compound, space group, system, method, result
VSe2, No. 205, "double counting: following, bands: r2scan, kelvin: 600", r²SCAN+DMFT at 600 K, magnetic-ion PDOS normalized to the total DOS at the poorer DMFT gap edge (0 when the gap is absent or determined by a wide band) 46 %
MnGaAlTe3Se, P3m1, -, HSE06, computed band-gap energy 0.00 eV
Y2AgNiO5, No. 33, -, r²SCAN+U, calculated density 5.72 g cm⁻³; energy above the convex hull of competing phases 108 meV per atom
C13Sb2H2Br6, No. 2, -, HSE06, computed direct band gap 0.81 eV
Bi3NiO6, No. 2, -, r²SCAN+U+rVV10, calculated density 8.83 g cm⁻³; energy above the convex hull of competing phases 123 meV per atom
TiInC, No. 156, -, r²SCAN, calculated density 6.57 g cm⁻³; energy above the convex hull of competing phases 380 meV per atom; atomization energy per atom 5.17 eV per atom; electronic DOS g(EF) 0.54 per eV per atom
KNaTiF6, No. 33, -, r²SCAN, net magnetization 0.00 μB/atom
SrSn2Sb2As4, No. 164, -, r²SCAN, energy above the convex hull of competing phases 27 meV per atom; electronic DOS g(EF) 0.05 per eV per atom
ScNbO4, No. 109, -, r²SCAN, net magnetization 0.00 μB/atom
Ru3Bi5, No. 64, -, r²SCAN+rVV10, calculated density 10.79 g cm⁻³; energy above the convex hull of competing phases 61 meV per atom; atomization energy per atom 4.04 eV per atom; electronic DOS g(EF) 0.46 per eV per atom
MoS3, No. 148, -, HSE06, computed direct band gap 1.01 eV; computed band gap with SOC 0.82 eV
LaMn2SiC, No. 63, (010) surface, r²SCAN, surface energy 1.52 J/m2